Calculated properties

Within BLYP, a (100)-oriented orthorhombic TaIr5 surface [Cmmm] (t_film = 3.9 Å) (remark: doubtful: it includes the strain energy of another functional's geometry) is found to have a surface energy of 2.78 J/m².